## Ag4ZrTe4 (I-42m)
DFT (PBEsol) results
m$_h$* (harmonic average over directions): 0.748 m₀

## Fe$_2$CoAlC (P4/mmm, No. 123)
DFT-LDA results
remark: doubtful
lowest zone-center optical phonon frequency (negative if imaginary): 186.2 cm-1

## TlGaF$_6$ (R$\bar{3}$, No. 148), (0001)-plane biaxial strain: +3%
HSE06 hybrid DFT results
cell length a: 5.468 Å
lattice parameter c: 13.83 Å
ρ: 5.399 g/cm^3
average nearest-neighbor distance: 1.933 Å
shortest Tl–neighbor distance in the first coordination shell: 2.164 Å
maximum first-shell bond length around thallium: 2.164 Å

## InCoSb (F-43m)
r2SCAN meta-GGA results
density of electronic states g(E) within roughly 0.2 eV on either side of the Fermi level: 0.641 states/eV per atom
average Fermi velocity: 5.051 10⁵ m/s
G$_{Hill}$: 39.45 GPa
modulus of elasticity (Hill average): 104.8 GPa
second-order elastic constant C$_{11}$: 170.9 GPa
second-order elastic constant C$_{12}$: 67.05 GPa

## TiPt$_3$ (Pmmn, No. 59), lattice fixed to that of TiAu$_3$
MS0 results
remark: doubtful: the average over energy may be far from the value at the Fermi level itself, and can even change the other way
density of electronic states g(E) within roughly 0.2 eV on either side of the Fermi level: 0.570 states/eV per atom

## BeHg$_3$S$_4$ (P$\bar{4}$3m, No. 215)
DFT (PBEsol) results
lowest zone-center optical phonon frequency (negative if imaginary): 25.77 cm-1
Δn (n$_e$ − n$_o$): 0.000

## Co2Ga2S5 (P63/mmc)
r²SCAN+rVV10 results
formation energy: -0.69 eV per atom

## 4H-SnS2 (P63mc), +1% uniaxial strain along [11-20]
MACE-MPA-0+D3(BJ) (machine-learned potential) results
elastic strain energy: 0.844 meV per atom
axial stress under uniaxial loading (tensile positive): 1.208 GPa